Fm-3m Au(111) on F-43m AlSb(111)A, fit 2 / r2SCAN+rVV10 (remark: this method failed a lab check: work of separation) / work of separation: 1.37 J/m²
Pm-3m ZrRu(111) on Pmmn Cu3Ge(100) / r2SCAN+rVV10 / work of separation: 3.59 J/m² / shortest distance across: 2.47 Å / contact potential: -0.833 eV
orthorhombic Pr3NiTe (space group Cmcm) / r²SCAN / density: 6.43 g/cm³ / energy above competing phases: 130 meV/atom / states at Fermi level: 0.69 per eV per atom
Ta5Si3N (space group P63/mcm) / r2SCAN+rVV10 / work of adhesion to MgO(001) by r2SCAN+rVV10: 1.14 J/m² / wetting ratio with MgO(001) by r2SCAN+rVV10: 0.22
β′-NbRu(101)/cubic ErAuSn(100) interface / r2SCAN+rVV10 with HSE06 band edges (remark: this method failed a lab check: a barrier's change between two metals on one substrate; 4f levels left out) / electron barrier: 0.181 eV / hole barrier: -0.155 eV
hexagonal CuScO2(11-20) on cubic CaS(100) / r2SCAN+rVV10 with HSE06 band edges / valence offset (film less substrate): -0.0561 eV / conduction offset (film less substrate): 0.201 eV
PbFCl-type BaHBr(001) on tetragonal SnO2(100) / r2SCAN+rVV10 with HSE06 band edges / valence offset (film less substrate): 2.35 eV / conduction offset (film less substrate): 3.58 eV
PtTeS on PtSSe / r2SCAN+rVV10 with HSE06 band edges / electron barrier from the lower sheet into the upper: -1.14 eV
I4/mmm Sr2TiO4(001) on F-43m GaAs(110) / r2SCAN+rVV10 / work of separation: 0.780 J/m² / shortest distance across: 1.89 Å / interface dipole: -2.99 eV
rhombohedral MoS2(0001)/cubic LiBr(100) interface / r2SCAN+rVV10 / work of separation: 0.246 J/m² / shortest distance across: 3.63 Å / interface dipole: -0.0205 eV
YVO4(100)/Cr(110) interface / r2SCAN+rVV10 / spacing: 1.22 Å
amorphous SiO2/HfO2 with a mixed-oxide dipole layer (75% Te, 25% Al) / r²SCAN (remark: a learned potential made the glass) / threshold shift: -0.633 V / added thickness: 3.22 Å / energy per cation from its crystalline oxide: -0.101 eV
γ′-Cu3Al(021)/tetragonal BaHfN2(001) interface / r2SCAN+rVV10 with HSE06 band edges (remark: this method failed a lab check: a barrier's change between two metals on one substrate) / electron barrier: 0.496 eV / hole barrier: 1.65 eV
bilayer with AlOCl on top of WSi2N4 / r2SCAN+rVV10 with HSE06 band edges / electron barrier from the lower sheet into the upper: 1.52 eV
InSe(0001) [P-6m2] on monoclinic ZnWO4(010) / r2SCAN+rVV10 with HSE06 band edges / valence offset (film less substrate): 2.46 eV / conduction offset (film less substrate): -0.786 eV
fcc Al(110)/cubic K2SnCl6(110) interface / r2SCAN+rVV10 with HSE06 band edges (remark: this method failed a lab check: a barrier's change between two metals on one substrate) / electron barrier: 0.00883 eV / hole barrier: 3.69 eV